Simulation summary

| Compound | Space group | Theory | Result |
|---|---|---|---|
| SrCu2Ga5 | Immm | DFT (r2SCAN) | per-atom electron population of the occupied Cu(3d) states 9.7; occupied Cu 3d band center relative to the Fermi level -3.85 eV; per-atom electron population of the occupied Ga(4s) states 1.2; occupied Ga 4s band center relative to the Fermi level -6.35 eV; per-atom electron population of the occupied Ga(4p) states 2.3; occupied Ga 4p band center relative to the Fermi level -3.67 eV |
| MgAu2Ga3 | Immm, orthorhombic | DFT (r2SCAN) | volume-normalised absorption cross-section of a small spherical particle in water over 400–700 nm 11 μm²/μm³; volume-normalised absorption cross-section of a small spherical particle in water over 700–1350 nm 2.9 μm²/μm³ |
| Ba3Pt4Ge4 | Immm, orthorhombic | DFT (r2SCAN) | interband imaginary permittivity ε″ at 3 eV 7.3; interband imaginary permittivity ε″ at 5 eV 6.9 |
| Na3Cd2SbO6 | C2/m, monoclinic | DFT (r2SCAN) | main component V_zz of the EFG tensor at Cd 6.63 ×10²¹ V/m²; asymmetry parameter of the electric field gradient at Cd 0.24; main component V_zz of the EFG tensor at Sb -2.05 ×10²¹ V/m²; asymmetry parameter of the electric field gradient at Sb 0.49; absolute value of the nuclear quadrupole coupling constant of antimony 26.9 MHz; highest-frequency Sb NQR line 7.75 MHz |
| BaIr4B4 | P4_2/n, tetragonal | DFT (r2SCAN) | real part of the dielectric function at 633 nm 9.6; ε_2 at 633 nm 16 |
| LiTl3Co2Cl8 | P-3m1 | r²SCAN+U+rVV10 | E_hull 47 meV per atom; mass density 4.62 g cm⁻³; E_form (SOC) -1.170 eV per atom |
| Fe2(HPO3)3 | P6_3/m, hexagonal | r²SCAN + spin-orbit coupling | MCA constant -0.10 MJ/m³; E_MCA -0.066 meV per magnetic atom |
| C4H10N14O3 | P-1, triclinic | r²SCAN+rVV10 | Bader volume averaged over C sites 7.1 Å^3; Bader volume averaged over H sites 2.7 Å^3; Bader volume averaged over O sites 14.8 Å^3; Bader volume averaged over N sites 12.4 Å^3 |